{"compound": "Si5C3", "space_group": "Cm, no. 8", "system": "-2.4% biaxial strain in the (001) plane", "method": "r2SCAN", "a [Å]": 10.47, "b [Å]": 3.145, "lattice parameter c [Å]": 6.016, "crystal density [g/cm3]": 2.990, "mean nearest-neighbor separation [Å]": 1.839, "minimum first-shell coordination distance d_min of Si [Å]": 1.858}
{"compound": "Bi4P", "space_group": "I4/mmm", "method": "r2SCAN+D3(BJ)", "remark": "doubtful: it includes the strain energy of another functional's geometry", "formation energy per atom [eV/atom]": 0.32}
{"compound": "epsilon-Ag3Sn", "space_group": "Pmmn", "system": "+2.4% biaxial strain in the (001) plane, other dimensions held", "method": "PBEsol", "remark": "doubtful: the k-mesh, or the interpolation on it, may be too coarse", "N(E) within ~0.2 eV of E_F [states/eV per atom]": 0.255}
{"compound": "LaCN", "space_group": "C2/m, no. 12", "method": "PBEsol", "remark": "doubtful: the cell isn't fully relaxed", "formation energy per atom [eV/atom]": -0.48}
{"compound": "bcc cobalt metal", "method": "PBE", "magnetization M [μB/atom]": 1.71, "observed": "saturation moment per atom 1.41 μB (bcc)"}
{"compound": "Ba2TiSnO6", "space_group": "P4/mmm", "system": "+2.4% uniaxial strain along [001]", "method": "PBE", "effective mass of electrons [m_e]": 0.29}
{"compound": "YScAl2O6", "space_group": "I-42m, no. 121", "method": "rVV10+U", "average volume per atom [A^3/atom]": 10.0}
{"compound": "NaBiTe2", "space_group": "I41/amd", "system": "+4.5% shear strain between [110] and [001]", "method": "HSE06", "remark": "doubtful: the cells may differ in a second way, such as a distortion that only some of them made, so their differences needn't come from the stated change", "calculated minimum direct band gap [eV]": 1.041}